Cu (copper) (Fm-3m, #225), (111) cleavage with In replacing Cu atoms at the fracture plane, indium sheet concentration 4.52/nm², equivalent to 1 in every 4 primitive planar cells, neutral supercell, split at an interlayer distance of 2.06 Å
functional: RPBE on rescaled r²SCAN geometries
remark: not checked against measurements
rigid ΔW_sep per In atom (doped minus pure crystal): -0.71 eV
ideal cleavage strength (rigid separation, estimated at the opening where the r2SCAN stress peaks): 13.9 GPa
relative shift of the maximum traction from the pure-crystal value, estimated at the opening of maximum traction in r2SCAN: -19.5 %